Simulation summary

compound; symmetry; method; result; measured
BH6Sc; Ibam; r2SCAN+D4; "mass per unit volume 1.81 g/cm³; DOS(EF) 0.031 per eV per atom"; -
hexagonal gallium monotelluride; -; r2SCAN+D4; "mass per unit volume 5.34 g/cm³; energy above the convex hull of competing phases -85 meV per atom"; GaTe (monoclinic, C2/m): density = 5.44 g/cm³
tetragonal CsAuCl3 perovskite; I4/mmm; r2SCAN+rVV10; bulk modulus K 20 GPa; -
cubic dipotassium hexafluoromanganate; -; HSE06; "band gap narrowing due to parallel spin alignment (HSE06) 0.09 eV; HSE06 band gap Eg for ferromagnetic ordering 5.68 eV"; -
HfTa2V6; P-3m1; PBE; bulk modulus K 172 GPa; -
GaRu2V; I4/mmm; r²SCAN; magnetization M 0.0 μB/atom; -
Gd2MgGeO6; P21/c; r²SCAN; "maximum local magnetic moment 6.86 μB; magnetic polarization J 0.00 T; energy of the lowest non-ferromagnetic order relative to the ferromagnetic state -2 meV per magnetic atom"; -
B2CoO6Y; R-3; PBE; volume per atom 10 A^3/atom; -
BeCN2; I-42d; r²SCAN; calculated smallest direct band-gap energy Eg,dir 4.94 eV; -
cubic perovskite caesium cadmium fluoride; Pm-3m; r2SCAN0; formation energy -2.8 eV/atom; -
Ca2BeN2; Ibam; HSEsol; formation energy -1.0 eV/atom; -
CuNa4Ni3O8; C2/m; r2SCAN+U; volume per atom 10 A^3/atom; -